Simulation summary

Q: What does HISS give for U3Si2Ge2 [I4/mmm]?
A: The average DOS within approximately ±0.2 eV of the Fermi level is 0.603 states/eV per atom.

Task: estimate the GGA-PBEsol result for Al3Ni4Ti [I4/mmm].
Answer: average DOS within approximately ±0.2 eV of the Fermi level 0.430 states/eV per atom

Task: estimate the PBEsol+SOC result for InCo2Mg [P4/mmm].
Answer: average DOS within approximately ±0.2 eV of the Fermi level 0.992 states/eV per atom

Task: estimate the GGA-PBEsol result for Ni4Co3 [I4/mmm] (+2.4% uniaxial strain along [001]).
Answer: average DOS within approximately ±0.2 eV of the Fermi level 1.097 states/eV per atom, spin polarization near EF -71.39 %, maximum spin magnetic moment on a single atom 1.672 μB, total energy per atom referenced to zero strain 3.695 meV/atom and uniaxial stress (tension positive) 5.095 GPa

Task: estimate the LDA result for AlNi7Ge2 [I4/mmm] (on the lattice of Pt7AlGe2).
Answer: average DOS within approximately ±0.2 eV of the Fermi level 0.785 states/eV per atom

Task: estimate the OFR2 result for Co4MoTi5 [P4/mmm].
Answer: average DOS within approximately ±0.2 eV of the Fermi level 1.022 states/eV per atom

Task: estimate the r²SCAN+rVV10 result for InLaCa2Si [I4mm] (-0.5% biaxial strain in the (001) plane).
Answer: average DOS within approximately ±0.2 eV of the Fermi level 0.936 states/eV per atom

Task: estimate the GGA-PBEsol result for Ge7C [P-43m] (-0.8% biaxial strain in the (111) plane).
Answer: average DOS within approximately ±0.2 eV of the Fermi level 0.086 states/eV per atom, total energy per atom referenced to zero strain 1.644 meV/atom and mean biaxial stress (tension positive) -1.573 GPa